1. LiPdH (P4/mmm): r²SCAN heat of formation -0.4 eV per atom
2. monoclinic Zr4Co2In5 (#10): r²SCAN+rVV10 heat of formation -0.4 eV per atom